| Compound | Symmetry | System | Method | Remark | Result | experiment |
|---|---|---|---|---|---|---|
| tetragonal RbNiC₂N₂Cl | I4/mmm | C(Cl) (q = 0) defect, 28-atom supercell | OFR2 | - | M_tot per cell 3.001 Bohr magnetons; highest spin moment of any atom 1.526 Bohr magnetons | - |
| monoclinic In₂MnZr₂Se₆ | C2/m | (110) surface plane, slab thickness = 10.9 Å | GGA-PBEsol | - | highest spin moment of any atom 4.165 Bohr magnetons | - |
| hexagonal BaTaSe₃ | P6₃/mmc | (101̄0) surface plane, slab thickness = 6.1 Å | GGA-PBEsol | - | vacuum work function 3.18 eV | - |
| ThSi2 | P6/mmm | (11-20) surface, 12.3 Å film | GGA-PBEsol | - | computed VBM–CBM gap 0.00 eV | bulk ThSi2 (β, P6/mmm): band gap 0 eV (a metal, no gap) |
| trigonal niobium monosulfide (NbS) | P3m1 | Bi(Nb) defect, site fraction 1/18 | r²SCAN | - | substitutional energy 4.63 eV | - |
| monoclinic Pb₃CdSnTe₅ | Cm | (010) surface plane, slab thickness = 9.0 Å | HISS | - | computed lowest direct band-gap energy E_dir 1.588 eV | - |
| CaRhBi | Pnma | (001) surface, 15.9 Å film | GGA-PBEsol | doubtful: this method may have relaxed the cell to another structure than the given one | D(E) averaged from about 0.2 eV below to about 0.2 eV above E_F 0.643 states/eV per atom | - |
| Mg14InSn | P4/mmm | Ga substituting for Mg (site 2 of 5), 1 in 28 | GAM | - | substitutional energy -0.30 eV | - |
| monoclinic RbVP₂S₇ | C2 | - | HISS | - | computed max. energy gap near E_F 3.182 eV; computed HOMO-LUMO gap 3.182 eV; highest spin moment of any atom 1.865 Bohr magnetons | - |
| La2FeGaC | P4/mmm | - | HSE06 | doubtful | K_0 74 GPa | - |
| monoclinic VIr₂Te₄Se₂ | Cm | - | r²SCAN | - | volume 23.5 Å^3/atom | - |
| rhombohedral Y₂GaTe | R3̄m | - | PET-OMAD-S (machine-learned potential) | - | K_0 62 GPa | - |